First-principles data

tetragonal ZnIr2HfLa (I-4m2) / r²SCAN / elastic constant (C11) 165 GPa / elastic constant (C12) 105 GPa / elastic constant (C13) 121 GPa / elastic constant (C33) 206 GPa / elastic constant (C44) 11.9 GPa / elastic constant (C66) 49.3 GPa